Computed values

At the DFT-PBE level, fluorite-type platinum dialuminide shows a density of states within about 0.2 eV of the Fermi level of 0.397 states/eV per atom, a mean Fermi velocity of 9.917 10⁵ m/s, a shear modulus (Hill average) of 39.23 GPa, a Young's modulus (Hill average) of 106.9 GPa, an elastic constant C11 of 172.9 GPa and an elastic constant C12 of 108.7 GPa.

According to DFT-PBE, Ba2AlTaSe6 (P4/mmm) has a volume of 27 Å³ per atom.

According to DFT-PBE, CuZnS2 (Pmc21) (-1.5% axial strain in the [100] direction) has a longest distance from S to its first shell of neighbours of 2.351 Å and a mean transverse strain of 0.514 %.

At the AM05 level, In2GaAlN4 (Cm) (+1.5% axial strain in the [100] direction) shows a hole mass (harmonic mean over directions) of 0.233 m_e, an energy relative to the unstrained cell of 2.359 meV/atom and a uniaxial stress, positive in tension of 3.982 GPa.